Computed values

## alpha-molybdenum diboride (11-20) surface (space group P6/mmm), film 10.6 angstroms in thickness
vdW-DF-cx results
density of electronic states g(E) within roughly 0.2 eV on either side of the Fermi level: 0.509 states/eV per atom

## MnP-type platinum monogermanide (100) surface, film 8.7 angstroms in thickness
rSCAN results
density of electronic states g(E) within roughly 0.2 eV on either side of the Fermi level: 0.412 states/eV per atom